Computed values

Crystal; Symmetry; Method; Density of states within about 0.2 eV of the Fermi level [states/eV per atom]; Mean Fermi velocity [10⁵ m/s]
AgAu; Pmma, orthorhombic; AM05; 0.289; 10.94